Computed values

- zinc-blende GaAs (space group F-43m), interstitial W, in its lowest form at each charge: HSE06 isotropic elastic dipole in charge state 0 (positive for lattice expansion) 2.8 eV
- amorphous oxide with a metal composition of In:Ga:Zn = 1:4:1, Ga atom (bonded to 4 O; 3.53 Å from the defect) at an O vacancy (charge +2; the missing O was bonded to 1 In and 2 Ga; nearest metals Ga at 2.4 Å, In at 2.5 Å, Ga at 2.9 Å, Ga at 2.9 Å and Ga at 3.3 Å): r2SCAN (remark: such values missed their lab check; a learned potential made the glass) ⁷¹Ga NMR quadrupolar coupling parameter C_Q 21.2 MHz, EFG tensor asymmetry 0.15